First-principles data

1. LaScVAsO8 (I-4m2): r2SCAN volume 13.4 Å³ per atom
2. In6GaSn2 (C2/m), (100) slab, 12.4 Å film: optB88-vdW (remark: doubtful) density of states within about 0.2 eV of the Fermi level 0.450 states/eV per atom
3. Zr3RhCo2Ga3, film, in (10-10) orientation,, about 12 Å thick (on the ordered crystal's own axes), with Fe for the outermost Co: r2SCAN calculated band gap 0.00 eV
4. MgZrPdAg (F-43m): PET-MAD-S 1.6 (machine-learned potential) formation energy -0.40 eV per atom
5. IrCu2Al3 (P4/mmm), neutral copper vacancy, 24-atom cell: HSE06 density of states within about 0.4 eV of the Fermi level 0.253 states/eV per atom
6. ordered Ge0.5Si0.5O2 (P21/c), neutral oxygen vacancy (next to 1 Ge and 2 Si), 36-atom cell: HSE06@PBE calculated widest gap near the Fermi level 4.077 eV, calculated gap between filled and empty levels 4.077 eV
7. BaRh4SO7 (Cm), close pair: HSE06 net spin moment of the cell 0.000 μB, largest spin moment on one atom 0.636 μB
8. ordered RuCl2.5I0.5 (Amm2), platinum dopant on a ruthenium site, 1 in 8: r2SCAN density of states within about 0.4 eV of the Fermi level 0.571 states/eV per atom
9. NbRu2Ni (P4/mmm), Hf substituting for Nb, 1 in 8: r2SCAN lattice constant a 3.837 Å, lattice constant c 3.739 Å, mean distance from the doped site to its 12 nearest neighbours 2.722 Å, change in volume per atom 0.543 %
10. PtPdCu2 (Fm-3m): LDA density of states within about 0.2 eV of the Fermi level 1.245 states/eV per atom, mean Fermi velocity 2.157 10⁵ m/s
11. CsHgBrI2 (P21/m), (010) surface, 10.1 Å film: v2-sregTM electron affinity 3.72 eV
12. CdHg2Se2Te (Cmc21): r2SCAN+D3(BJ)-ATM (remark: doubtful: the gap is so narrow that the bands may be crossed or inverted) calculated band gap 0.04 eV
13. Ba5V5O14 (P-3m1), Br substituting for O (2-fold site), 1 in 14: WC density of states within about 0.4 eV of the Fermi level 0.387 states/eV per atom, spin polarisation near the Fermi level 65.91 %, net spin moment of the cell 7.886 μB, largest spin moment on one atom 2.048 μB
14. CaCu2O3 (Pmmn), (100) surface, 8.1 Å film: PBEsol+U (remark: doubtful: it includes the strain energy of another functional's geometry) surface energy 0.61 J/m²
15. BaZnTiSe4, film, in (100) orientation,, about 12 Å thick (on the ordered crystal's own axes): HISS electron affinity 3.69 eV
16. ordered NiTe0.5Se1.5 (R-3m): rVV10 density of states within about 0.4 eV of the Fermi level 0.600 states/eV per atom, elastic constant C11 83.97 GPa, elastic constant C12 43.59 GPa, elastic constant C13 23.18 GPa, elastic constant C33 55.16 GPa, elastic constant C44 -4.53 GPa
17. K2CdPbO4 (P2/m), neutral potassium vacancy (site 2 of 2), 32-atom cell: r2SCAN+rVV10 net spin moment of the cell 1 μB, largest spin moment on one atom 0.125 μB
18. TiGeN2O (Cc): MACE-MPA-0+D3(BJ) (machine-learned potential) volume 15.1 Å³ per atom
19. CuSiAsS (R3m): HISS calculated band gap 1.37 eV
20. Ag3Au3Cu (Imm2): HSE06 volume 16.9 Å³ per atom
21. LaTa4O12 (Im-3m), antimony dopant on a tantalum site, 1 in 8: PBEsol substitution energy 5.46 eV
22. alpha-iron disilicide: AM05 density of states within about 0.4 eV of the Fermi level 0.407 states/eV per atom
23. Pb3SnSe3Te (P4mm), (110) slab, 6.3 Å film: HSE06 (remark: doubtful: it includes the strain energy of another functional's geometry) surface energy 0.10 J/m²
24. Sc4AuSe3 (P2/c), (110) slab, 9.8 Å film: PBEsol surface energy 1.12 J/m²